Calculated properties

Mg2Pb4Se5Te (space group P3m1) by vdW-DF => volume per atom 37.8 Å^3/atom
monoclinic PbGe2Te3 (space group Cm, #8) by DFT (PBEsol) (remark: doubtful) => ε_∞ (isotropic average) 42.99, long-wavelength index of refraction (isotropic average) 6.557
tetragonal ScIn2AlN4 (space group I-4, #82) by DFT (PBEsol) => incompressibility 153 GPa
trigonal Hf2TiNbN4 (space group P3m1, #156) by r2SCAN meta-GGA => room-temperature resistivity 59.1 micro-ohm cm
Pd5In (space group P2/m) by HSEsol => volume per atom 15.1 Å^3/atom
tetragonal InB3As2Sb2 (space group P-4m2, #115) by HSE06 hybrid DFT (remark: without LO-TO splitting) => maximum zone-center phonon frequency (no LO-TO splitting) 630 1/cm
trigonal Sn2ZrS2Se4 (space group P-3m1, #164), using the Sn2TiS2Se4 cell parameters by r2SCAN+rVV10 => lowest optical-branch frequency at the BZ center (negative for an imaginary mode) 21.08 1/cm
orthorhombic Pb3HgS3Te (space group Pmm2, #25) by HLE17 => calculated VBM–CBM gap 0.19 eV
cubic Nb2CrMn (space group Fm-3m, #225), +2% axial strain in the [001] direction by HSE06 hybrid DFT => lowest optical-branch frequency at the BZ center (negative for an imaginary mode) 220.9 1/cm
monoclinic CaMgYWO6 (space group Cm, #8) by HSE06 hybrid DFT => volume per atom 12.4 Å^3/atom
orthorhombic Mo3AlGa2Sb3 (space group Fmm2, #42), -0.8% isotropic strain within the (100) plane by r2SCAN meta-GGA => a-axis length 4.906 Å, b-axis lattice constant 14.56 Å, lattice parameter c 8.533 Å, mass density 8.931 g cm⁻³, average nearest-neighbor distance 2.754 Å, minimum distance from Sb to its nearest neighbors 2.741 Å
trigonal ZnLaNi2As2 (space group P-3m1, #164) by HSE06 hybrid DFT => ΔE_f -0.79 eV per atom
InAl3AsP3 (space group Amm2) by r2SCAN meta-GGA => mass density 3.381 g cm⁻³, average nearest-neighbor distance 2.415 Å, a-axis length 3.975 Å, b-axis lattice constant 7.981 Å, lattice parameter c 11.26 Å, ⟨d⟩ from the P site to its 4 NNs 2.427 Å
trigonal Hf2TaW2N5 (space group P3m1, #156) by MACE-MPA-0 (machine-learned potential) => VRH shear modulus G 128.1 GPa, Hill Young's modulus E_H 336.1 GPa, elastic stiffness constant C11 485.1 GPa, elastic stiffness constant C12 200.4 GPa, elastic stiffness constant C13 178.1 GPa, elastic stiffness constant C33 606.0 GPa
tetragonal TaPt6Sn (space group P4/mmm, #123) by DFT-LDA => DOS within ~0.2 eV of E_F 0.557 states/eV per atom
tetragonal Fr2KScBr2Cl4 (space group I4/mmm, #139) by DFT (PBEsol) => lowest optical-branch frequency at the BZ center (negative for an imaginary mode) -33.16 1/cm, ε_∞ (isotropic average) 3.018, long-wavelength index of refraction (isotropic average) 1.737, Δn (n_e − n_o) 0.018
Sr2FeO3 (space group Immm) by DFT (PBEsol) => DOS within ~0.2 eV of E_F 0.505 states/eV per atom, spin polarization near the Fermi level -81.00 %, maximum local spin moment 2.300 μ_B; vs expt.: Sr2FeO3 (phase not stated): ordered moment 3.1 μB (for Fe)
monoclinic Cu4Zr2Se3S3 (space group Cm, #8) by HSE06 hybrid DFT => calculated VBM–CBM gap 1.37 eV
TlCdInI6 (space group P312) by DFT-LDA (remark: doubtful: it relaxed to a cell whose proportions differ from the given one's by over 8%) => CBM effective mass 0.55 mₑ
orthorhombic La2P (space group Pnnm, #58) by DFT (PBEsol) => incompressibility 36 GPa
orthorhombic InSb (space group Cmcm, #63), +1.2% isotropic strain within the (010) plane by HSE06 hybrid DFT => calculated VBM–CBM gap 0.00 eV; vs expt.: unstrained InSb (cubic, F-43m): band gap 0.18 eV (300 K)
PdPt2TeS4Se (space group P1) by r2SCAN+D3(BJ) => ΔE_f -0.41 eV per atom
cubic Ru2AlSi (space group Fm-3m, #225), +1% axial strain in the [110] direction by DFT (PBEsol) => DOS within ~0.2 eV of E_F 0.432 states/eV per atom, Fermi velocity averaged over the Fermi surface 6.061 10⁵ m/s, energy relative to the unstrained structure 1.243 meV atom⁻¹, uniaxial normal stress (compression negative) 3.147 GPa
tetragonal CuY2ScN (space group P4/mmm, #123) by PET-OMAD-S (machine-learned potential) (remark: without LO-TO splitting) => maximum zone-center phonon frequency (no LO-TO splitting) 491 1/cm
trigonal FrRbAg2Te2 (space group P-3m1, #164), under an applied pressure of 1.5 GPa by r2SCAN meta-GGA (remark: without LO-TO splitting) => maximum zone-center phonon frequency (no LO-TO splitting) 140 1/cm
orthorhombic La2InSi2 (space group Immm, #71) by vdW-DF-cx => volume per atom 24.5 Å^3/atom
hexagonal Ca3As2P (space group P-62m, #189), -0.75% axial strain in the [0001] direction by HSE06 hybrid DFT => calculated VBM–CBM gap 0.53 eV
orthorhombic Mg2La3Sn (space group Cmmm, #65) by HSE06 hybrid DFT (remark: doubtful: it includes the strain energy of another functional's geometry) => ΔE_f -0.43 eV per atom
RbMg4P2Sb (space group P4/mmm) by r2SCAN meta-GGA => calculated smallest direct gap 1.488 eV
cubic YSn3Sb4 (space group Pm-3m, #221) by vdW-DF2 => ΔE_f -0.17 eV per atom
Ca3Zn2P4 (space group C2/m) by MACE-MPA-0 (machine-learned potential) => VRH shear modulus G 36.23 GPa, Hill Young's modulus E_H 90.15 GPa, highest Γ-point phonon frequency of the simulation cell 367.0 1/cm, Poisson's ratio (Voigt–Reuss–Hill average) 0.244, speed of sound (longitudinal, polycrystalline) 5.662 km s⁻¹, transverse sound velocity v_t of the polycrystalline aggregate 3.294 km s⁻¹
o-P2O5 by r2SCAN meta-GGA (remark: without LO-TO splitting) => maximum zone-center phonon frequency (no LO-TO splitting) 1363 1/cm